WC predicts that hexagonal ReOs₇ in P6̄m2 (remark: doubtful: it includes the strain energy of another functional's geometry) has an energy of mixing from Re and Os in the P63/mmc structure of -42.26 meV/atom.